Formula, Space group, Case, Method, Remark, Result
La1 Rh1 Zn1, #62, "r2SCAN structure, axes b < a < c", HSE06 + Boltzmann transport with a constant relaxation time, the same calculation in r2SCAN missed its lab check on Hall coefficients for a constant mean free path; a component's sign depends on the scattering that is assumed; so anisotropic that a polycrystal's value can lie far from the mean, "ordinary Hall coefficient R0 at 295 K in a weak field parallel to a (negative for electron-like carriers) -6.60 ×10⁻¹⁰ m³/C; ordinary Hall coefficient for B ∥ b and ωcτ ≪ 1 at 295 K (RH < 0 for electrons) -5.22 ×10⁻¹⁰ m³/C; ordinary Hall coefficient R0 in the low-field limit (T = 295 K, H ∥ c, negative for electrons) -0.546 ×10⁻¹⁰ m³/C; ordinary Hall coefficient R0 in the weak-field limit at 295 K, averaged over directions (negative for electron-like carriers) -4.12 ×10⁻¹⁰ m³/C"
hcp calcium, -, r2SCAN structure, LAK + Boltzmann transport with a constant relaxation time, the same calculation in r2SCAN missed its lab check on Hall coefficients for a constant mean free path; the mean Hall coefficient's sign depends on the scattering that is assumed, "ordinary Hall coefficient R0 at 295 K in a weak field parallel to a (negative for electron-like carriers) -0.536 ×10⁻¹⁰ m³/C; ordinary Hall coefficient R0 in the low-field limit (T = 295 K, H ∥ c, negative for electrons) 1.46 ×10⁻¹⁰ m³/C; ordinary Hall coefficient R0 in the weak-field limit at 295 K, averaged over directions (negative for electron-like carriers) 0.129 ×10⁻¹⁰ m³/C"